First-principles data

Within MACE-MPA-0 (machine-learned potential), GeSb3 (R-3m) (remark: doubtful) is found to have an enthalpy of mixing ΔH_mix with respect to pure R-3m antimony and R-3m germanium of 22.27 meV atom⁻¹. Ge5Sb3 (Pm-3m) was studied in vdW-DF (remark: doubtful: the cell and its end members may not have kept one structure), where its enthalpy of mixing ΔH_mix with respect to pure R-3m antimony and R-3m germanium equals 35.38 meV atom⁻¹.